crystal & case & theory & remark & result \\
\hline
gas-phase reaction HfEt(OMe)3 → HfEt(OMe)2 + OMe & - & ωB97M(2)//PBE0-D3(BJ) & not checked against measurements & DH_298 (bond dissociation enthalpy) 516.1 kJ mol⁻¹ \\
the gas-phase reaction PMe2(hmds) → PMe2 + hmds & hmds: bis(trimethylsilyl)amido & CCSD(T)//PBE0-D3(BJ) & not checked against measurements & DH_298 (bond dissociation enthalpy) 342.7 kJ mol⁻¹ \\
gas-phase reaction Si(OMe)4 → Si(OMe)3 + OMe & - & ωB97M(2)//PBE0-D3(BJ) & not checked against measurements & DH_298 (bond dissociation enthalpy) 519.8 kJ mol⁻¹ \\
the gas-phase reaction GaCpMe2 → GaMe2 + Cp & - & PBE0-D3(BJ) & not checked against measurements & DH_298 (bond dissociation enthalpy) 285.9 kJ mol⁻¹; reaction entropy at 298 K and 1 bar 194 J/(mol K) \\
gas-phase reaction Nb(NEt2)5 → Nb(NEt2)4 + NEt2 & - & r2SCAN-D4//PBE0-D3(BJ) & not checked against measurements & DH_298 (bond dissociation enthalpy) 188.9 kJ mol⁻¹ \\
gas-phase reaction Cu(hfac)(CNMe) → Cu(hfac) + CNMe & CNMe: methyl isocyanide, hfac: hexafluoroacetylacetonato & r2SCAN-D4//PBE0-D3(BJ) & this method missed its lab check & DH_298 (bond dissociation enthalpy) 228.1 kJ mol⁻¹ \\
gas-phase reaction SeH(OEt) → SeH + OEt & - & r2SCAN-D4//PBE0-D3(BJ) & not checked against measurements & DH_298 (bond dissociation enthalpy) 195.6 kJ mol⁻¹ \\
gas-phase reaction TiCl4(NCMe) → TiCl4 + MeCN & NCMe: acetonitrile & ωB97M(2)//PBE0-D3(BJ) & not checked against measurements & DH_298 (bond dissociation enthalpy) 34.1 kJ mol⁻¹ \\
gas-phase reaction GeH(NMe2)3 → GeH(NMe2)2 + NMe2 & - & CCSD(T)//PBE0-D3(BJ) & not checked against measurements & DH_298 (bond dissociation enthalpy) 317.2 kJ mol⁻¹ \\
the gas-phase reaction SiMe3(NSi2H6) → SiMe3 + NSi2H6 & NSi2H6: disilylamido & PBE0-D3(BJ) & not checked against measurements & DH_298 (bond dissociation enthalpy) 464.8 kJ mol⁻¹; reaction entropy at 298 K and 1 bar 199 J/(mol K) \\
gas-phase reaction POCl3 → PCl3 + O & - & ωB97M-V//PBE0-D3(BJ) & not checked against measurements & DH_298 (bond dissociation enthalpy) 505.7 kJ mol⁻¹; Gibbs free energy change of the reaction at 298 K and 1 bar 461 kJ mol⁻¹; Gibbs free energy change of the reaction at 500 K and 1 bar 431 kJ mol⁻¹; Gibbs free energy change of the reaction at 700 K and 1 bar 401 kJ mol⁻¹ \\
gas-phase reaction TeH(tBu) → TeH + tBu & - & CCSD(T)//PBE0-D3(BJ) & spin-orbit coupling is treated only roughly & DH_298 (bond dissociation enthalpy) 207.0 kJ mol⁻¹ \\
gas-phase reaction TeMe2 → TeMe + Me & - & ωB97M-V//PBE0-D3(BJ) & spin-orbit coupling is treated only roughly & DH_298 (bond dissociation enthalpy) 216.7 kJ mol⁻¹; Gibbs free energy change of the reaction at 298 K and 1 bar 174 kJ mol⁻¹; Gibbs free energy change of the reaction at 500 K and 1 bar 144 kJ mol⁻¹; Gibbs free energy change of the reaction at 700 K and 1 bar 114 kJ mol⁻¹ \\
gas-phase reaction SiCl(NMe2)3 → Si(NMe2)3 + Cl & - & CCSD(T)//PBE0-D3(BJ) & - & DH_298 (bond dissociation enthalpy) 492.7 kJ mol⁻¹ \\
gas-phase reaction Be(NEt2)2 → Be(NEt2) + NEt2 & - & PBE0-D3(BJ) & not checked against measurements & DH_298 (bond dissociation enthalpy) 410.1 kJ mol⁻¹; reaction entropy at 298 K and 1 bar 179 J/(mol K) \\
gas-phase reaction SiCl3(OtBu) → SiCl2(OtBu) + Cl & - & PBE0-D3(BJ) & - & DH_298 (bond dissociation enthalpy) 455.8 kJ mol⁻¹; reaction entropy at 298 K and 1 bar 145 J/(mol K) \\